Computed values

At the HSE06 ΔSCF on r2SCAN geometries level, the complex formed by zirconium-site calcium and a missing oxygen atom (CaZr–VO) in baddeleyite (zirconium(IV) oxide) (charge 0, on the O site with 3 Zr at 2.05 to 2.16 Å, atom: Ca with 6 O at 2.20 to 2.34 Å, part of the defect) (remark: such values missed their lab check, which had only other elements) shows a Ca 2p BE shift referenced to the calcium-on-zirconium defect with charge -2 of 0.95 eV.